First-principles data

DFT-HSE06 run on wurtzite AlN (space group P63mc), substitutional C on the Al site (CAl), spin state with total moment 1 μB for defect charge +2 and 0 μB for defect charge +1 (remark: one vibration describes it poorly; such barriers missed their lab check, and real ones can be far lower) finished: classical capture barrier from the configuration-coordinate curves (hole capture at charge +1) = 0.67 eV
RPBE + defect scattering theory run on Al3Ti (space group I4/mmm), interstitial O next to a vacancy of Al, vacancy on the 4d Al site, in a hole beside the vacant site, D022 structure (remark: not checked against measurements) finished: residual resistivity in the dilute limit (averaged over directions) = 26.4 μΩ cm per at.%
TASK on r²SCAN geometries run on F-43m SiGe host with vanadium incorporated at 3.12% of the germanium lattice positions (7.3×10²⁰ cm⁻³), ordered alloy supercell, periodic charge-neutral doping, pristine r2SCAN lattice constants, SOC not included (remark: not checked against measurements) finished: mean energy of the lowest majority-spin V d level in the valence band (above the valence band edge) = -1.27 eV, bottom of the lowest majority-spin V d level in the valence band (above the valence band edge) = -1.64 eV, top of the lowest majority-spin V d level in the valence band (above the valence band edge) = -1.15 eV, filling of the lowest majority-spin V d level in the valence band = 100 %, share on V of the lowest majority-spin V d level in the valence band = 33 %
DFT-r2SCAN run on Si (space group Fd-3m), substitutional Be on the Si site at the Lomer dislocation core, Burgers vector 1/2⟨110⟩, line along ⟨110⟩, glide plane (001), core structure: 5/7 ring, one defect per 15.4 Å of line (remark: not checked against measurements; the crystal between the cell's cores is strongly sheared) finished: transition level above the bulk valence band (0/-2, at the core) = 0.29 eV, transition level above the bulk valence band (0/-1, in the bulk) = 0.10 eV, transition level above the bulk valence band (-1/-2, in the bulk) = 0.29 eV
rev-vdW-DF2 run on clean Pt(111) single-crystal surface, ordered monolayer of the carboxylic acid C5H10O2 (R-COOH → RCOO* + ½ H2, R = butyl), 4.28 molecules/nm², 2 per cell finished: number of gauche bonds in the tails = 0 per cell, mean number of bonds to the surface = 2 per molecule, mean bond length from the molecule's O to the surface's Pt = 2.11 Å
PBEsol on HSE06 geometries run on monoclinic HfO2, In-Ti pair (InHf–TiHf), charge 0, spin 1/2, about C1 symmetry, nucleus: In with 7 O at 2.10 to 2.40 Å, part of the defect, 2.34 Å from the atom with the most spin (remark: a lower, rearranged state exists; the isotropic part lacks core polarization) finished: isotropic ¹¹⁵In hyperfine coupling a = -53.2 MHz, axial ¹¹⁵In hyperfine coupling b (A∥ = a + 2b) = -0.91 MHz
LAK on r²SCAN geometries run on amorphous gallium zinc oxide with an atomic Ga:Zn ratio of 2:1, O atom (bonded to 1 Ga and 2 Zn; 3.51 Å from the defect) at interstitial H (charge -1; as a hydroxyl; nearest metals Ga at 2.4 Å, Zn at 2.5 Å, Zn at 3.1 Å, Ga at 3.1 Å and Zn at 3.2 Å) (remark: such values missed their lab check; a learned potential made the glass; it may ionize in a larger cell; metals trap two of the electrons) finished: quadrupole coupling C_Q of ¹⁷O = -4.29 MHz
r²SCAN ΔSCF on r²SCAN+rVV10 geometries run on (010)-oriented β-Ga2O3 with a hydroxylated surface (terminal OH: 5.8 × 10¹⁴ cm⁻², bridging OH: 5.8 × 10¹⁴ cm⁻²), surface Ga atom (bonded to 4 O, and to 2 O of the adsorbate; 1.9 Å below the adsorbate-free surface's top heavy atom) beside the adsorbed product of the step OH* + CF3COOH → O2CCF3* + H2O, surface coverage 0.73 nm⁻² (remark: its lab check passed, but had no case like this; the product may have lower forms) finished: core-level Ga 2p3/2 binding-energy shift (relative to the substrate's own line) = 0.25 eV, initial-state part of the Ga 2p3/2 shift (relative to the substrate's own line) = 0.08 eV, final-state (screening) part of the Ga 2p3/2 shift (relative to the substrate's own line) = 0.17 eV